According to GGA-PBEsol, VCo4Ga3 (Cmcm) (at 2.5 GPa) has a D(E) averaged from about 0.4 eV below to about 0.4 eV above EF of 0.745 states/eV per atom, a degree of spin polarisation around EF of 28.94 % and a maximum site-projected spin moment of 0.540 μ_B. According to HSE06+D3(BJ), Ti2Pt3S4Se6 (P3m1) (at 4 GPa) has a D(E) averaged from about 0.4 eV below to about 0.4 eV above EF of 0.190 states/eV per atom. At the r²SCAN level, CoPdPt6Ni6 (Cm) shows a D(E) averaged from about 0.4 eV below to about 0.4 eV above EF of 0.841 states/eV per atom, a degree of spin polarisation around EF of -52.49 % and a maximum site-projected spin moment of 2.195 μ_B. At the r²SCAN+rVV10 level, Mn3NP (Cmcm) (spins ferromagnetic) shows a D(E) averaged from about 0.4 eV below to about 0.4 eV above EF of 0.568 states/eV per atom, a degree of spin polarisation around EF of 7.02 % and a maximum site-projected spin moment of 2.776 μ_B. At the r²SCAN level, In5AlP3Sb3 (Amm2) (+1.6% uniaxial strain along [010]) shows a D(E) averaged from about 0.4 eV below to about 0.4 eV above EF of 0.344 states/eV per atom, a total energy per atom referenced to zero strain of 2.175 meV per atom and a σ (uniaxial, tension positive) of 1.717 GPa. According to TASK, NaLiBa2Nb4O12 (I4/mmm) (at 9 GPa) has a D(E) averaged from about 0.4 eV below to about 0.4 eV above EF of 0.171 states/eV per atom. At the GGA-PBEsol level, Nb2MoWPt2Al10 (Fmm2) (at 10 GPa) shows a D(E) averaged from about 0.4 eV below to about 0.4 eV above EF of 0.423 states/eV per atom. At the r²SCAN level, In2SbTe3 (P-3m1) shows a D(E) averaged from about 0.4 eV below to about 0.4 eV above EF of 0.215 states/eV per atom.